Simulation summary

TASK run on O vacancy with added 2 F near the interface of orthorhombic Hf0.5Zr0.5O2(100) on amorphous SiO2, in orthorhombic Hf0.5Zr0.5O2, 0.3 Å from interface 1 (remark: one site in one model; the same calculation in HSE06 missed its lab check) finished: ε(+1/0) − E_VBM (orthorhombic Hf0.5Zr0.5O2) = 0.31 eV